r2SCAN+rVV10 predicts that a (11-20)-oriented trigonal Rh3NiGa2 surface (space group P-3m1) (4.2 Å thick film) has a magnetic moment of 0.33 Bohr magnetons per atom.